DFT results

When a (101) slab of rutile cobaltous fluoride (F termination above Co) is calculated with r²SCAN+U, the m_loc of the uppermost Co sites is 2.57 Bohr magnetons. When a (001) slab of Ca2Cu2Ga (Immm) (Ca termination above Cu2Ga) is calculated with DFT-r2SCAN, the surface energy γ is 0.75 J/m2. When a random alloy of V3Ge0.5Ga0.5 (Pm-3n) is calculated with DFT-r2SCAN, the formation enthalpy is -0.31 eV per atom. When the (100) surface of Bi(TeO3)I (P21/c) (ending in I over Te) is calculated with r²SCAN+rVV10, the I surface-atom displacement along the outward normal, referenced to the slab center is 0.02 Å.